Computed values

Ti_Mg–Li_Mg in B1 magnesium monoxide (charge 0, spin 1/2, about Cs symmetry, nucleus: Mg with 6 O at 2.07 to 2.13 Å, 2.96 Å from the atom with the most spin, mean of 2 alike) was studied in HSE06 hybrid DFT (remark: the isotropic part lacks core polarization), where its magnesium-25 hyperfine interaction along the principal axis of weakest coupling equals -0.32 MHz, its ²⁵Mg principal hyperfine coupling constant of intermediate magnitude equals -0.33 MHz and its largest-magnitude principal value of the ²⁵Mg hyperfine tensor equals -0.82 MHz.
Y_Al–Mg_Al in alpha-aluminum(III) oxide (charge 0, spin 1/2, about C1 symmetry, nucleus: Mg with 6 O at 1.90 to 2.30 Å, part of the defect, 2.3 Å from the atom with the most spin) was studied in HSE06 hybrid DFT (remark: the isotropic part lacks core polarization), where its magnesium-25 hyperfine interaction along the principal axis of weakest coupling equals 2.74 MHz, its ²⁵Mg principal hyperfine coupling constant of intermediate magnitude equals 3.04 MHz and its largest-magnitude principal value of the ²⁵Mg hyperfine tensor equals 3.33 MHz.